Calculated properties

formula, symmetry, system, method, result
Mg2NiO3, Immm, -0.5% uniaxial strain along [100], PBEsol+DMFT, largest screened d-shell local moment in the paramagnetic phase 1.882 μ_B; highest instantaneous on-site magnetic moment of the d electrons 1.911 μ_B
CoNi3Mn2, P2/m, on the lattice of CoNi3Al2, PBEsol+DMFT, largest screened d-shell local moment in the paramagnetic phase 3.408 μ_B; highest instantaneous on-site magnetic moment of the d electrons 3.591 μ_B
PdAlTe4, C2/m, -0.8% biaxial strain in the (001) plane, PBEsol+DMFT, largest screened d-shell local moment in the paramagnetic phase 0.000 μ_B; highest instantaneous on-site magnetic moment of the d electrons 0.821 μ_B; quasiparticle mass renormalization 1.005
marcasite-type iron diselenide, Pnnm, +1% equibiaxial strain in (010), PBEsol+DMFT, largest screened d-shell local moment in the paramagnetic phase 0.083 μ_B; highest instantaneous on-site magnetic moment of the d electrons 1.518 μ_B
dicalcium cuprate, Immm, -, PBEsol+DMFT, largest screened d-shell local moment in the paramagnetic phase 0.750 μ_B; highest instantaneous on-site magnetic moment of the d electrons 0.905 μ_B
ZrTiSn2C4, P3m1, -, PBEsol+DMFT, largest screened d-shell local moment in the paramagnetic phase 0.032 μ_B; highest instantaneous on-site magnetic moment of the d electrons 1.447 μ_B
Y3MoO6, R-3, -, PBEsol+DMFT, largest screened d-shell local moment in the paramagnetic phase 2.774 μ_B; highest instantaneous on-site magnetic moment of the d electrons 2.940 μ_B
Nb3Sb, Pm-3n, -, PBEsol+DMFT, largest screened d-shell local moment in the paramagnetic phase 0.050 μ_B; highest instantaneous on-site magnetic moment of the d electrons 1.737 μ_B; quasiparticle mass renormalization 1.111
TiPt2S3Se3, P3m1, -, PBEsol+DMFT, largest screened d-shell local moment in the paramagnetic phase 0.016 μ_B; highest instantaneous on-site magnetic moment of the d electrons 1.445 μ_B
NiSn, P63/mmc, uniaxial strain ε = -1.5% along [0001], PBEsol+DMFT, largest screened d-shell local moment in the paramagnetic phase 0.041 μ_B; highest instantaneous on-site magnetic moment of the d electrons 0.970 μ_B; quasiparticle mass renormalization 1.198
HgNi, Pm-3m, -, PBEsol+DMFT, largest screened d-shell local moment in the paramagnetic phase 0.103 μ_B; highest instantaneous on-site magnetic moment of the d electrons 0.925 μ_B; quasiparticle mass renormalization 1.532
TiGaSi, Cmcm, -1.2% equibiaxial strain in (001), PBEsol+DMFT, largest screened d-shell local moment in the paramagnetic phase 0.113 μ_B; highest instantaneous on-site magnetic moment of the d electrons 1.636 μ_B; quasiparticle mass renormalization 1.126